| crystal | theory | remark | result |
|---|---|---|---|
| GeH4 + CF3 → GeH3 + CHF3 (abstraction, gas phase) | PW6B95-D3(BJ)//ωB97X-D3(BJ) | the same calculation in ωB97M-V missed its lab check on activation energies | H(TS) − H(separated reactants) at 298 K on the doublet (S = 1/2) surface 4.8 kJ/mol |
| gas-phase reaction SiH(CH3)3 + H2 → SiH2(CH3)2 + CH4 | PW6B95-D3(BJ)//ωB97X-D3(BJ) | the same calculation in ωB97M-V missed its lab check on activation energies | ΔH‡ (298 K, singlet path, vs. separated reactants) 289.2 kJ/mol |
| gas-phase reaction BF2CH3 + HF → BF3 + CH4 | CCSD(T)//ωB97X-D3(BJ) | the same calculation in ωB97M-V missed its lab check on activation energies | ΔH‡ (298 K, singlet path, vs. separated reactants) 113.9 kJ/mol |
| gas-phase reaction Ti(OH)3Cl + H2O → Ti(OH)4 + HCl | ωB97M-V//ωB97X-D3(BJ) | this method missed its lab check on activation energies; the saddle lies below the separated products | ΔH‡ (298 K, singlet path, vs. separated reactants) 18.6 kJ/mol |
| gas-phase reaction GeH4 + PH3 → GeH3PH2 + H2 | ωB97M-V//ωB97X-D3(BJ) | this method missed its lab check on activation energies | ΔH‡ (298 K, singlet path, vs. separated reactants) 258.6 kJ/mol |
| the gas-phase ligand exchange Sn(N(CH3)2)4 + Si2H6 → SnH(N(CH3)2)3 + CH3N(CH3)SiH2SiH3 | r2SCAN-D4//ωB97X-D3(BJ) | not checked against measurements | ΔH‡ (298 K, singlet path, vs. separated reactants) 21.0 kJ/mol |
| the gas-phase ligand exchange RuOF4 + SiCl4 → RuOClF3 + SiCl3F | PBE0-D3(BJ)//ωB97X-D3(BJ) | not checked against measurements | ΔH‡ (298 K, singlet path, vs. separated reactants) 60.1 kJ/mol |
| gas-phase reaction Nb(CH3)3Cl2 + N2H4 → Nb(NH2NH)(CH3)3Cl + HCl | PW6B95-D3(BJ)//ωB97X-D3(BJ) | the same calculation in ωB97M-V missed its lab check on activation energies; a lower saddle may exist; a far lower saddle may exist | ΔH‡ (298 K, singlet path, vs. separated reactants) 32.8 kJ/mol |
| reaction Si(CH3)2(N(CH3)2)(NH2)(g) + NH3(g) → Si(CH3)(N(CH3)2)(NH2)2(g) + CH4(g) | PW6B95-D3(BJ)//ωB97X-D3(BJ) | the same calculation in ωB97M-V missed its lab check on activation energies | ΔH‡ (298 K, singlet path, vs. separated reactants) 192.7 kJ/mol |
| gas-phase reaction HfCl3F + HF → HfCl2F2 + HCl | PBE0-D3(BJ)//ωB97X-D3(BJ) | the same calculation in ωB97M-V missed its lab check on activation energies | ΔH‡ (298 K, singlet path, vs. separated reactants) -8.8 kJ/mol |
| In(CH3)3 + CF3 → In(CH2)(CH3)2 + CHF3 (abstraction, gas phase) | PBE0-D3(BJ)//ωB97X-D3(BJ) | the same calculation in ωB97M-V missed its lab check on activation energies | H(TS) − H(separated reactants) at 298 K on the doublet (S = 1/2) surface 21.6 kJ/mol |
| gas-phase ligand-exchange reaction IrCl3 + SiH3N(CH3)2 → Ir(N(CH3)2)Cl2 + SiH3Cl | PBE0-D3(BJ)//ωB97X-D3(BJ) | not checked against measurements; strong spin-orbit coupling is left out | ΔH‡ (298 K, singlet path, vs. separated reactants) -53.1 kJ/mol |